SiSe2 (space group I-42d) was studied in HSE06@PBE, where its computed band gap E_g equals 3.19 eV. Measurements on SiSe2 (phase not stated) find a band gap of 2.4 eV.
Within GGA-PBEsol, monoclinic In₄BAs₂PSb₂ (space group Cm) (under biaxial strain of -1.6% in the (001) plane) is found to have an E_strain of 4.408 meV per atom and an average in-plane stress (tensile positive) of -1.698 GPa.